First-principles data

- OH-covered m-HfO2(001) with 7.6 nm⁻² bridge-bonded OH, after one-for-one Br-for-OH exchange of 0.9 OH nm⁻², reaction OH(surface) + 1/2 Br2(g) → Br(surface) + 1/2 O2(g) + 1/2 H2(g), 1.05 nm² cell: r2SCAN+rVV10 (remark: not checked against measurements) mean ΔE_rxn from zero up to this coverage 1.95 eV
- 4H-SiC(0001), with one H on each top Si atom, after adsorbing 2.0 O per nm², reaction H2O(g) → O(surface) + H2(g), 0.98 nm² cell: HSE06//r2SCAN+rVV10 (remark: r2SCAN+rVV10 missed its lab check on metals; a rebuilt layer, which a real surface needn't reach; on the hexagonally stacked one of this polytype's two terraces) mean ΔE_rxn from zero up to this coverage -0.78 eV
- TiN(100) surface carrying 5.6 adsorbed oxygen atoms per nm², with no adsorbates beforehand, reaction O(g) → O(surface), 0.71 nm² cell: r2SCAN+rVV10 (remark: not checked against measurements; a rebuilt layer, which a real surface needn't reach) mean ΔE_rxn from zero up to this coverage -6.31 eV
- originally bare AlN(10-10) in which 2.2 N per nm² were replaced by 3 Br apiece, reaction N(surface) + 3 HBr(g) → 3 Br(surface) + NH3(g), 0.93 nm² cell: r2SCAN+rVV10 (remark: not checked against measurements) mean ΔE_rxn from zero up to this coverage -4.93 eV, interval-averaged reaction energy (coverage from 1.1/nm² to the current coverage) -4.66 eV
- clean Ir(111) surface after uptake of 3.9 Br atoms/nm², reaction HBr(g) → Br(surface) + 1/2 H2(g), 0.76 nm² cell: RPBE//r2SCAN+rVV10 (remark: r2SCAN+rVV10 missed its lab check) mean ΔE_rxn from zero up to this coverage -0.68 eV
- Si(100)-(2×1) surface with every dimer terminated by one H per atom, loaded with 3.4 HF/nm², reaction HF(g) → HF(surface, split or whole), 1.18 nm² cell: rev-vdW-DF2//r2SCAN+rVV10 (remark: r2SCAN+rVV10 missed its lab check on metals; a rebuilt layer, which a real surface needn't reach) mean ΔE_rxn from zero up to this coverage -1.24 eV, interval-averaged reaction energy (coverage from 2.5/nm² to the current coverage) -1.27 eV
- clean Cu(110) surface after uptake of 16.7 Cl atoms/nm², reaction Cl(g) → Cl(surface), 0.72 nm² cell: rev-vdW-DF2//r2SCAN+rVV10 (remark: r2SCAN+rVV10 missed its lab check; a rebuilt layer, which a real surface needn't reach) mean ΔE_rxn from zero up to this coverage -2.90 eV
- initially bare rutile TiO2(110), after replacing 7.8 O per nm² by 2 Cl each, reaction O(surface) + Cl2(g) → 2 Cl(surface) + 1/2 O2(g), 1.15 nm² cell: rev-vdW-DF2//r2SCAN+rVV10 (remark: not checked against measurements; a rebuilt layer, which a real surface needn't reach; sensitive to the slab's thickness) mean ΔE_rxn from zero up to this coverage 0.49 eV
- GaAs(110) surface carrying 3.0 adsorbed chlorine atoms per nm², with no adsorbates beforehand, reaction 1/2 Cl2(g) → Cl(surface), 1.35 nm² cell: rev-vdW-DF2//r2SCAN+rVV10 (remark: r2SCAN+rVV10 missed its lab check on metals; a rebuilt layer, which a real surface needn't reach) mean ΔE_rxn from zero up to this coverage -1.72 eV, interval-averaged reaction energy (coverage from 1.5/nm² to the current coverage) -1.90 eV
- initially adsorbate-free β-Ga2O3(010) surface in a rearranged configuration, at an adsorbed HBr loading of 7.3/nm², reaction HBr(g) → HBr(surface, split or whole), 1.37 nm² cell: rev-vdW-DF2//r2SCAN+rVV10 (remark: not checked against measurements; a rebuilt layer, which a real surface needn't reach) mean ΔE_rxn from zero up to this coverage -1.79 eV, interval-averaged reaction energy (coverage from 5.1/nm² to the current coverage) -1.18 eV
- HF/MgO(100) (11.4 molecules nm⁻² adsorbed on the clean surface), reaction HF(g) → HF(surface, split or whole), 1.41 nm² cell: r2SCAN+rVV10 (remark: not checked against measurements; a rebuilt layer, which a real surface needn't reach) mean ΔE_rxn from zero up to this coverage -1.74 eV, interval-averaged reaction energy (coverage from 8.5/nm² to the current coverage) -1.33 eV
- initially bare Si0.5Ge0.5(100), with buckled dimers (p(2×2)), after adsorbing 1.6 F per nm², reaction F(g) → F(surface), 1.23 nm² cell: RPBE//r2SCAN+rVV10 (remark: r2SCAN+rVV10 missed its lab check on metals; one random arrangement of the alloy) mean ΔE_rxn from zero up to this coverage -5.09 eV